DFT results

## cyclo[C(C(CH)(CH₂))CCHC(CH₂)CHCH]* → cyclo[C(C(C)(CH₂))CCHC(CH₂)CHCH]* + H* on Ru(101̄5)
RPBE//rev-vdW-DF2 results
reaction barrier measured from the adsorbed reactant: 0.98 eV

## HCOOH* → HCOO* + H* on Mo(110)
r2SCAN+rVV10//rev-vdW-DF2 results
remark: the same calculation in rev-vdW-DF2 missed its lab check
reaction barrier measured from the adsorbed reactant: 0.62 eV
apparent activation barrier, referenced to the gas-phase reactant: -1.32 eV